First-principles data

compound  symmetry  method  result
ordered Ga0.8Al0.2As  #82  mTASK  directional harmonic mean hole mass ⟨1/m_h*⟩⁻¹ 0.182 m_e
Ge2SeS2  #9  PBEsol  directional harmonic mean hole mass ⟨1/m_h*⟩⁻¹ 0.702 m_e; Voigt–Reuss–Hill shear modulus 5.44 GPa; VRH Young's modulus 13.23 GPa; highest zone-center phonon frequency of the computed cell 401.3 cm-1; polycrystalline Poisson's ratio ν (Hill average) 0.217; longitudinal wave speed c_L in a polycrystal 2.150 km/s